First-principles data

Task: estimate the r2SCAN+rVV10 with independent particles and HSE06's gap result for K2PdC2 [P-3m1].
Answer: ε∞ (IPA) 4.91, variation of the optical absorption onset with polarisation 0.69 eV, maximum theoretical power conversion efficiency (PCE) of a solar absorber layer 500 nm thick 15.8 % and absorption coefficient at 589 nm 0.00 per μm

Task: estimate the r2SCAN with spin-orbit coupling result for CuZnTeI [P3m1].
Answer: bandgap computed using r2SCAN with SOC 1.23 eV